DFT results

amorphous La44Ca30Ti26 alloy; r2SCAN meta-GGA (remark: a learned potential made the glass; the alloy has partly unmixed; this method failed its lab check); total thermal conductivity (T = 100 K) 1.47 W/m·K; total thermal conductivity (T = 150 K) 2.11 W/m·K; total thermal conductivity (T = 200 K) 2.74 W/m·K; total thermal conductivity (T = 250 K) 3.38 W/m·K; total thermal conductivity (T = 400 K) 5.34 W/m·K; total thermal conductivity (T = 500 K) 6.69 W/m·K
amorphous Ta76Ti24; r2SCAN meta-GGA (remark: a learned potential made the glass; some cells are partly ordered; this method failed its lab check); total thermal conductivity (T = 100 K) 2.07 W/m·K; total thermal conductivity (T = 150 K) 2.93 W/m·K; total thermal conductivity (T = 200 K) 3.77 W/m·K; total thermal conductivity (T = 250 K) 4.60 W/m·K; total thermal conductivity (T = 400 K) 7.13 W/m·K; total thermal conductivity (T = 500 K) 8.85 W/m·K
amorphous Ni70W30 alloy; r2SCAN meta-GGA (remark: a learned potential made the glass; some cells are partly ordered; this method failed its lab check); total thermal conductivity (T = 600 K) 11.4 W/m·K
amorphous Zr65Ni35; r2SCAN meta-GGA (remark: a learned potential made the glass; this method failed its lab check); total thermal conductivity (T = 600 K) 9.73 W/m·K
amorphous Ni51Ta24Zr14P11 alloy; r2SCAN meta-GGA (remark: a learned potential made the glass; this method failed its lab check); total thermal conductivity (T = 100 K) 1.69 W/m·K; total thermal conductivity (T = 150 K) 2.39 W/m·K; total thermal conductivity (T = 200 K) 3.06 W/m·K; total thermal conductivity (T = 250 K) 3.72 W/m·K; total thermal conductivity (T = 400 K) 5.71 W/m·K; total thermal conductivity (T = 500 K) 7.04 W/m·K
amorphous Cu31Zr27Zn26Si16; r2SCAN meta-GGA (remark: a learned potential made the glass; some cells are partly ordered; this method failed its lab check); total thermal conductivity (T = 600 K) 7.97 W/m·K
amorphous Zr61Y39 alloy; r2SCAN meta-GGA (remark: a learned potential made the glass; some cells are partly ordered; this method failed its lab check); total thermal conductivity (T = 100 K) 1.71 W/m·K; total thermal conductivity (T = 150 K) 2.39 W/m·K; total thermal conductivity (T = 200 K) 3.05 W/m·K; total thermal conductivity (T = 250 K) 3.70 W/m·K; total thermal conductivity (T = 400 K) 5.67 W/m·K; total thermal conductivity (T = 500 K) 7.00 W/m·K
amorphous Ta40Ti36Si24 alloy; r2SCAN meta-GGA (remark: a learned potential made the glass; this method failed its lab check); total thermal conductivity (T = 600 K) 8.09 W/m·K
a-Mo57N24Zn19; r2SCAN meta-GGA (remark: a learned potential made the glass; this method failed its lab check); total thermal conductivity (T = 100 K) 1.76 W/m·K; total thermal conductivity (T = 150 K) 2.48 W/m·K; total thermal conductivity (T = 200 K) 3.15 W/m·K; total thermal conductivity (T = 250 K) 3.80 W/m·K; total thermal conductivity (T = 400 K) 5.72 W/m·K; total thermal conductivity (T = 500 K) 7.02 W/m·K
amorphous Mo65Ni35; r2SCAN meta-GGA (remark: a learned potential made the glass; this method failed its lab check); total thermal conductivity (T = 100 K) 2.77 W/m·K; total thermal conductivity (T = 150 K) 3.97 W/m·K; total thermal conductivity (T = 200 K) 5.11 W/m·K; total thermal conductivity (T = 250 K) 6.22 W/m·K; total thermal conductivity (T = 400 K) 9.52 W/m·K; total thermal conductivity (T = 500 K) 11.7 W/m·K
amorphous Zr67Y33 alloy; r2SCAN meta-GGA (remark: a learned potential made the glass; some cells are partly ordered; this method failed its lab check); total thermal conductivity (T = 600 K) 8.58 W/m·K
amorphous W53Zr28Al14Cu5; r2SCAN meta-GGA (remark: a learned potential made the glass; this method failed its lab check); total thermal conductivity (T = 600 K) 9.44 W/m·K
amorphous Ni44Au31B18P7 alloy; r2SCAN meta-GGA (remark: a learned potential made the glass; this method failed its lab check); total thermal conductivity (T = 600 K) 11.3 W/m·K
amorphous Zr66Ni34 alloy; r2SCAN meta-GGA (remark: a learned potential made the glass; this method failed its lab check); total thermal conductivity (T = 100 K) 2.01 W/m·K; total thermal conductivity (T = 150 K) 2.83 W/m·K; total thermal conductivity (T = 200 K) 3.60 W/m·K; total thermal conductivity (T = 250 K) 4.37 W/m·K; total thermal conductivity (T = 400 K) 6.67 W/m·K; total thermal conductivity (T = 500 K) 8.21 W/m·K
amorphous Ta62Si23B8Ni7; r2SCAN meta-GGA (remark: a learned potential made the glass; this method failed its lab check); total thermal conductivity (T = 100 K) 1.57 W/m·K; total thermal conductivity (T = 150 K) 2.23 W/m·K; total thermal conductivity (T = 200 K) 2.88 W/m·K; total thermal conductivity (T = 250 K) 3.52 W/m·K; total thermal conductivity (T = 400 K) 5.48 W/m·K; total thermal conductivity (T = 500 K) 6.79 W/m·K
amorphous Ta38Ni26B22W14 alloy; r2SCAN meta-GGA (remark: a learned potential made the glass; this method failed its lab check); total thermal conductivity (T = 100 K) 1.76 W/m·K; total thermal conductivity (T = 150 K) 2.49 W/m·K; total thermal conductivity (T = 200 K) 3.21 W/m·K; total thermal conductivity (T = 250 K) 3.91 W/m·K; total thermal conductivity (T = 400 K) 6.02 W/m·K; total thermal conductivity (T = 500 K) 7.45 W/m·K
amorphous Ge30Nb70 alloy; r2SCAN meta-GGA (remark: a learned potential made the glass; this method failed its lab check); total thermal conductivity (T = 600 K) 9.36 W/m·K
amorphous Ni61Si33Ta6 alloy; r2SCAN meta-GGA (remark: a learned potential made the glass; some cells are partly ordered; this method failed its lab check); total thermal conductivity (T = 600 K) 8.68 W/m·K
amorphous Ta48Ti31Ni21; r2SCAN meta-GGA (remark: a learned potential made the glass; this method failed its lab check); total thermal conductivity (T = 100 K) 1.97 W/m·K; total thermal conductivity (T = 150 K) 2.80 W/m·K; total thermal conductivity (T = 200 K) 3.61 W/m·K; total thermal conductivity (T = 250 K) 4.41 W/m·K; total thermal conductivity (T = 400 K) 6.84 W/m·K; total thermal conductivity (T = 500 K) 8.48 W/m·K
amorphous Ti47Zr27Ni26; r2SCAN meta-GGA (remark: a learned potential made the glass; this method failed its lab check); total thermal conductivity (T = 600 K) 9.20 W/m·K
amorphous Zr45Si29Ti20Mo6 alloy; r2SCAN meta-GGA (remark: a learned potential made the glass; this method failed its lab check); total thermal conductivity (T = 600 K) 8.11 W/m·K
amorphous W68Ta21Si11 alloy; r2SCAN meta-GGA (remark: a learned potential made the glass; this method failed its lab check); total thermal conductivity (T = 100 K) 2.00 W/m·K; total thermal conductivity (T = 150 K) 2.82 W/m·K; total thermal conductivity (T = 200 K) 3.60 W/m·K; total thermal conductivity (T = 250 K) 4.37 W/m·K; total thermal conductivity (T = 400 K) 6.65 W/m·K; total thermal conductivity (T = 500 K) 8.21 W/m·K
a-Cu58Si28P14; r2SCAN meta-GGA (remark: a learned potential made the glass; this method failed its lab check); total thermal conductivity (T = 600 K) 7.24 W/m·K
amorphous Zr66.7Ni33.3 alloy; r2SCAN meta-GGA (remark: a learned potential made the glass; this method failed its lab check); total thermal conductivity (T = 600 K) 9.72 W/m·K